Calculated properties

## clean (100)-oriented TiN surface, tricarbonyl(trimethylenemethane)ruthenium adsorbed on a full inhibitor layer of CF3C2H4SH (bound by CF3C2H4SH → C3H4SF3* + ½ H2; 5.6 per nm²), less one molecule per cell,, cell footprint 1.78 nm²
optB88-vdW//r2SCAN+rVV10 results
remark: not checked against measurements; its electronic state is in doubt
molecular adsorption energy (negative if bound): -0.78 eV

## a-HfO2 (6.7 OH/nm²), HfCl4 adsorbed on a full inhibitor layer of butyl(dimethylamino)dimethylsilane (bound by SiMe2(nBu)(NMe2) + H* → SiC6H15* + C2H7N; 2.5 per nm²), less one molecule per cell,, cell footprint 1.19 nm²
r2SCAN+rVV10 results
remark: not checked against measurements; includes a rearrangement of the surface; one patch of a glass that a learned potential made
molecular adsorption energy (negative if bound): -1.65 eV

## wurtzite-structure (B4) CoO(0001) with 5.7 bridging OH per nm², standing in for the native oxide of cobalt, reaction Mo(cht)(CO)3 → C10H7MoO3* + H* (by C-H scission, and then H2O leaves to the gas, taking the surface's OH with it; Mo(cht)(CO)3 = tricarbonyl(cycloheptatriene)molybdenum), cell footprint 1.40 nm²
optB88-vdW//r2SCAN+rVV10 results
remark: r2SCAN+rVV10 missed its lab check on barriers; a lower path may exist; includes a rearrangement of the surface; the adsorbed molecule has a nearly broken bond; this method nearly closes the oxide's gap
activation barrier (from the adsorbed state): 1.61 eV

## hydroxylated (0001) surface of hexagonal La2O3 with 10.0 OH groups per nm², tricarbonyl(trimethylenemethane)ruthenium adsorbed, cell footprint 1.20 nm²
transition-state theory on r2SCAN+rVV10 results
remark: not checked against measurements; includes a rearrangement of the surface; the slab has a lower form; the surface has many forms, and lower ones may exist
Arrhenius activation energy of molecular desorption (250 °C): 0.65 eV
log10 of the prefactor of molecular desorption in s⁻¹ (250 °C): 17.1
log10 of the rate constant of molecular desorption in s⁻¹ (150 °C): 9.4
log10 of the rate constant of molecular desorption in s⁻¹ (250 °C): 10.9
log10 of the rate constant of molecular desorption in s⁻¹ (350 °C): 11.9
log10 of the rate constant of molecular desorption in s⁻¹ (450 °C): 12.6

## Si-CH3-terminated amorphous SiO2 (4.1 groups per nm²), tetrakis(ethylmethylamido)hafnium adsorbed, surface cell area 1.45 nm², p = 10 Pa
transition-state theory on HSE06-D3(BJ)//r2SCAN+rVV10 results
remark: not checked against measurements; one patch of a glass that a learned potential made; the slab may have a lower form
log10 of the equilibrium fractional coverage by the intact molecule, ignoring reactions (250 °C): -6.4

## bare Cu(111), reaction HfCl4 → HfCl3* + Cl* at a full inhibitor layer of hexafluoroacetylacetone (enol) (bound by Hhfac → C5HO2F6* + ½ H2; 2.7 per nm²), 1.48 nm² cell, gas at 10 Pa
transition-state theory on optB88-vdW//r2SCAN+rVV10 results
remark: not checked against measurements; from a constrained structure, not a true saddle; the inhibitors move aside, over an unknown barrier; the top may be a constrained point on the way into the layer; with estimated vibrations
log10 of the rate constant of the reaction from the adsorbed state in s⁻¹ (250 °C): 3.4

## bare W(110), reaction [C3H5O]* + HfCl4 → Cl* + [C3H5O]HfCl3 at a full inhibitor layer of acetone (bound by acetone → C3H5O* + ½ H2; 4.7 per nm²), 1.48 nm² cell, gas at 10 Pa
transition-state theory on r2SCAN+rVV10 results
remark: not checked against measurements; from a constrained structure, not a true saddle; the top may be a constrained point on the way into the layer; with estimated vibrations
Arrhenius activation energy of the reaction from the adsorbed state (250 °C): 0.01 eV
log10 of the prefactor of the reaction from the adsorbed state in s⁻¹ (250 °C): 11.3
log10 of the rate constant of the reaction from the adsorbed state in s⁻¹ (250 °C): 11.2
log10 of the reaction probability per collision (250 °C): -1.9

## a-Al2O3 (7.2 OH/nm²), reaction C7H18NO3Si* + H* → C7H19NO3Si at a full inhibitor layer of (3-aminopropyl)triethoxysilane (bound by APTES + H* → SiC7H18NO2* + C2H6O; 0.9 per nm²), cell footprint 1.11 nm²
ωB97M-V//r2SCAN+rVV10 results
remark: r2SCAN+rVV10 missed its lab check on layers' densities and losses; one patch of a glass that a learned potential made; the slab has a lower form
activation barrier: 0.87 eV
largest barrier from a minimum on the path itself: 0.98 eV
reaction energy (to the adsorbed products): 0.72 eV
reaction energy (to the separated products): 2.77 eV
desorption energy of the gaseous product: 2.05 eV

## Mo(110)-(2×1)-O (0.5 ML, threefold hollow sites), reaction [C4H9S]* + MoCl5 → Cl* + [C4H9S]MoCl4 at a full inhibitor layer of butanethiol (bound by BuSH → C4H9S* + ½ H2; 5.0 per nm²), surface cell area 1.82 nm², p = 10 Pa
transition-state theory on optB88-vdW//r2SCAN+rVV10 results
remark: not checked against measurements; an unconfirmed saddle; each molecule is taken to wait as the bound ion; with estimated vibrations
log10 of the reverse rate constant in s⁻¹ (400 °C): 0.1
log10 of the reaction probability per collision (400 °C): -6.6

## bare Rh(111) slab, reaction [C6H6N]* + MoO2Cl2 → Cl* + [C6H6N]MoO2Cl at a full inhibitor layer of aniline (bound by aniline → C6H6N* + ½ H2; 3.0 per nm²), surface cell area 0.99 nm², p = 10 Pa
transition-state theory on optB88-vdW//r2SCAN+rVV10 results
remark: not checked against measurements; an unconfirmed saddle; its electronic state is in doubt; r2SCAN+rVV10's magnetism here may be an artefact; with estimated vibrations
Arrhenius activation energy of the reaction from the adsorbed state (400 °C): 0.95 eV
log10 of the rate constant of the reaction from the adsorbed state in s⁻¹ (400 °C): 6.1
log10 of the reverse rate constant in s⁻¹ (400 °C): 11.4
log10 of the reaction probability per collision (400 °C): -3.9

## amorphous Si3N4 with 4.3 NH2 and 4.3 NH per nm², reaction N-H* + HfCl4 → N-HfCl3* + HCl at a full inhibitor layer of octylphosphonic acid (bound by OctPO3H2 + NH2* → PC8H18O3* + NH3; 4.3 per nm²), 1.16 nm² cell, gas at 10 Pa
transition-state theory on optB88-vdW//r2SCAN+rVV10 results
remark: not checked against measurements; from a constrained structure, not a true saddle; its edge-sharing tetrahedra may be unusually reactive; one patch of a glass that a learned potential made; the final products' energy is unknown; the slab has a lower form; with estimated vibrations
log10 of the net rate per site in s⁻¹, ignoring competing reactions (150 °C): -42.3
log10 of the net rate per site in s⁻¹, ignoring competing reactions (250 °C): -34.6
log10 of the net rate per site in s⁻¹, ignoring competing reactions (350 °C): -29.3

## bare WC(0001) with W termination, reaction Ru(dmbd)(CO)3 → C9H9O3Ru* + H* (by C-H scission; Ru(dmbd)(CO)3 = tricarbonyl(2,3-dimethylbutadiene)ruthenium), surface cell area 0.88 nm², p = 10 Pa
transition-state theory on rev-vdW-DF2//r2SCAN+rVV10 results
remark: this method missed its lab check on sticking probabilities; a lower path may exist; crowded by its periodic images; with estimated vibrations
log10 of the net rate per site in s⁻¹, ignoring competing reactions (150 °C): 4.2
log10 of the net rate per site in s⁻¹, ignoring competing reactions (250 °C): 4.1
log10 of the net rate per site in s⁻¹, ignoring competing reactions (350 °C): 4.1
log10 of the net rate per site in s⁻¹, ignoring competing reactions (450 °C): 4.1